amorphous In-Ga oxide (In:Ga = 1:5), Ga atom (bonded to 5 O; 3.60 Å from the defect) at an O vacancy holding one H (charge -1; as H on metal; the missing O was bonded to 3 Ga; nearest metals Ga at 1.6 Å, Ga at 1.8 Å, Ga at 2.5 Å, Ga at 3.4 Å and Ga at 3.6 Å)
functional: DFT (r2SCAN)
remark: such values missed their lab check; a learned potential made the glass; metals trap two of the electrons, and in HSE06 such forms are almost never as stable as charge +1
C_Q (e²qQ/h) of ⁷¹Ga: -16.6 MHz
quadrupole asymmetry parameter η: 0.57

amorphous gallium zinc oxide with an atomic Ga:Zn ratio of 5:1, Ga atom (with a share of the trapped electrons; neighbours O at 1.86, 1.89 and 1.90 Å; nearest metal Ga at 2.35 Å; 1.77 Å from the defect) at an O vacancy holding one H (charge -1; as H on metal; the missing O was bonded to 3 Ga; nearest metals Ga at 1.8 Å, Ga at 1.8 Å, Ga at 1.9 Å, Zn at 3.6 Å and Ga at 3.6 Å)
functional: LAK on r2SCAN geometries
remark: such values missed their lab check; a learned potential made the glass; metals trap two of the electrons; the sign means little, as η is near 1
C_Q (e²qQ/h) of ⁷¹Ga: -26.1 MHz
quadrupole asymmetry parameter η: 0.89

amorphous multicomponent oxide with In, Ga and Zn cations in a mole ratio of 1:4:1, Ga atom (bonded to 4 O; 3.92 Å from the defect) at an O vacancy holding one H (charge +1; as H on metal; the missing O was bonded to 2 Ga and 1 Zn; nearest metals Zn at 1.6 Å, Ga at 1.7 Å, Ga at 3.1 Å, Ga at 3.1 Å and Ga at 3.3 Å)
functional: HSE06 on r2SCAN geometries
remark: such values missed their lab check; a learned potential made the glass
C_Q (e²qQ/h) of ⁷¹Ga: -20.5 MHz

amorphous Ga2O3, Ga atom (bonded to 4 O; 3.66 Å from the defect) at interstitial H (charge -1; as H on metal; nearest metals Ga at 1.6 Å, Ga at 2.0 Å, Ga at 3.1 Å, Ga at 3.6 Å and Ga at 3.6 Å)
functional: HSE06 on r2SCAN geometries
remark: such values missed their lab check; a learned potential made the glass; usually not the lowest form at this charge
C_Q (e²qQ/h) of ⁷¹Ga: 16.7 MHz

amorphous gallium zinc oxide with an atomic Ga:Zn ratio of 2:1, Ga atom (bonded to 5 O at 1.88 to 2.10 Å), defect-free, quenched sample 5
functional: HSE06 on r2SCAN geometries
remark: such values missed their lab check; a learned potential made the glass; the sign means little, as η is near 1
C_Q (e²qQ/h) of ⁷¹Ga: -10.1 MHz